Calculated properties

| Formula | Symmetry | Functional | Remark | E_f [eV atom⁻¹] |
|---|---|---|---|---|
| Fe4Ni2C | Fd-3m | GGA-PBE | - | 0.08 |
| Cr-Fe-Pt compound CrFePt₂ | Pmmm | GGA-PBEsol | doubtful: it includes the strain energy of another functional's geometry | -0.21 |
| titanium niobium vanadium silicide TiNbVSi₆ | P2 | GGA-PBEsol | - | -0.63 |
| Mn-Co-Ni compound Mn₂CoNi | Pmmm | GGA-PBEsol | not the ground state | 0.02 |
| BiSb3Se2Te4 | R3m | PBE+D3(BJ) | - | -0.19 |
| In2AlSb3 | C2221 | DFT-LDA | doubtful: it includes the strain energy of another functional's geometry | -0.11 |
| YS₂VO₈ | Aem2 | PBE+U | - | -2.31 |
| hafnium zirconium titanium nitride Hf₂ZrTiN₄ | P2/m | r2SCAN+rVV10 | doubtful: it includes the strain energy of another functional's geometry | -2.04 |